When CdZnSe2 (P3m1) (at 4 GPa) is calculated with PBEsol, the change in volume is -6.011 %.
When SrCuHfO4 (I4mm) (at 2.5 GPa) is calculated with PBEsol, the change in volume is -1.591 %.